compound	space group	system	method	substitution energy [eV]
rock-salt CaO	Fm-3m	Sb substituting for Ca, 1 in 16	PET-OMat-S (machine-learned potential)	5.77
Cu2SiTe3	Cc, No. 9	arsenic at the tellurium position (AsTe) (site 3 of 3), 1-in-18 replacement	PET-OMat-S (machine-learned potential)	0.41